Computed values

SnCa2S4 (P21/m) by r2SCAN+rVV10 → formation energy from the elements -1.40 eV/atom
MgSiO5Te (R-3) by r2SCAN+rVV10 → formation energy from the elements -2.34 eV/atom
PdCoSi (P-62m) by r2SCAN → formation energy from the elements -0.42 eV/atom
MoHf2O7 (P-1) by r2SCAN+rVV10 → formation energy from the elements -3.04 eV/atom
GaIn2AuO5 (P63/mmc) by r2SCAN → formation energy from the elements -1.61 eV/atom
NiY3O6 (P21/c) by r2SCAN+U → formation energy from the elements -3.15 eV/atom
AgRu3Fe3 (Pmm2) by r2SCAN → formation energy from the elements 0.08 eV/atom
Au4LaCs (P4/nbm) by r2SCAN → formation energy from the elements -0.43 eV/atom
HfZnN (Pmm2) by r2SCAN → formation energy from the elements -1.21 eV/atom
MoZn2SrN4 (Ama2) by r2SCAN → formation energy from the elements -0.59 eV/atom
Bi (I41/amd) by r2SCAN+rVV10 → formation energy from the elements 0.09 eV/atom
Sn4Sc3B (P-1) by r2SCAN → formation energy from the elements -0.52 eV/atom
Ag2Ti (P6/mmm) by optB86b-vdW → formation energy from the elements 0.06 eV/atom
MgSO3·5H2O (Cm) by r2SCAN+rVV10 → formation energy from the elements -1.31 eV/atom
InAl3S6 (P31) by r2SCAN → formation energy from the elements -1.12 eV/atom
CuPtFeCrW4 (P-1) by r2SCAN → formation energy from the elements -0.03 eV/atom
half-Heusler RhTiSb by r2SCAN → formation energy from the elements -0.94 eV/atom
Mo7C2 (I4/mmm) by r2SCAN → formation energy from the elements 0.10 eV/atom
Fe3Co2Al8 (I-43m) by r2SCAN → formation energy from the elements -0.23 eV/atom
RuY2LuGdBr5 (P42/nnm) by r2SCAN → formation energy from the elements -1.60 eV/atom
Ta2NiO4Se2 (Pm) by r2SCAN+rVV10 → formation energy from the elements -2.07 eV/atom
Mg2NiP2 (Pmc21) by r2SCAN+rVV10 → formation energy from the elements -0.56 eV/atom
Y2SiI2 (P-3m1) by r2SCAN → formation energy from the elements -1.35 eV/atom
Fe2NiPb2Ba2O8 (I4/mmm) by r2SCAN+U+rVV10 → formation energy from the elements -1.86 eV/atom